First-principles data

[HSE06] zeta-Cu10Sn3 in P6_3/m, Au_Cu center (site 1 of 4), 1 out of 20: electronic density of states near the Fermi level (within about 0.4 eV) = 0.180 states/eV per atom
[r2SCAN] YZrBi in I4/mmm, Sn_Bi center, 1 out of 10: electronic density of states near the Fermi level (within about 0.4 eV) = 0.944 states/eV per atom
[r2SCAN+SOC] Y6Ga2Al in P-62m, neutral Y vacancy (12-fold site), 27-atom cell: electronic density of states near the Fermi level (within about 0.4 eV) = 1.128 states/eV per atom
[r2SCAN] La2ScAg in P4mm, neutral Ag_Sc center, cell size N_atoms = 32: electronic density of states near the Fermi level (within about 0.4 eV) = 1.249 states/eV per atom
[HISS] Ag5Al7 in Pm, neutral V_Ag center (site 2 of 5), cell size N_atoms = 24: electronic density of states near the Fermi level (within about 0.4 eV) = 0.276 states/eV per atom
[mBEEF] Ba4GeP in Fddd, Ga_Ge center, 1 out of 4: electronic density of states near the Fermi level (within about 0.4 eV) = 0.559 states/eV per atom
[r2SCAN] MnPtCu2 in I-4m2, Pd_Cu center (site 1 of 2), 1 out of 16: electronic density of states near the Fermi level (within about 0.4 eV) = 0.228 states/eV per atom, spin polarization near EF = 7.25 %, total spin moment per cell = 0.106 Bohr magnetons, largest atomic spin magnetic moment = 4.055 Bohr magnetons
[r2SCAN] Ti2Ir6B in Fm-3m: electronic density of states near the Fermi level (within about 0.4 eV) = 0.366 states/eV per atom